First-principles data

We ran PBEsol on HSE06 geometries on a Co(Hf) center in m-HfO2 (charge 0, spin 5/2, about C1 symmetry, nucleus: Hf with 7 O at 2.04 to 2.24 Å, 3.78 Å from the atom with the most spin) (remark: hardly checked against measurements for such a metal; a lower, rearranged state exists; the isotropic part lacks core polarization) and found that its isotropic hyperfine coupling constant of ¹⁷⁷Hf is 5.75 MHz and its axial hyperfine constant b of hafnium-177 with A∥ = a + 2b is 0.65 MHz.